Computed values

compound & space group & method & result \\
\hline
RhCu₇ & P4/mmm, no. 123 & r2SCAN meta-GGA & formation energy 0.01 eV per atom \\
Pd2Ga3 & P-3m1 & rVV10 & volume 17.5 Å³ per atom \\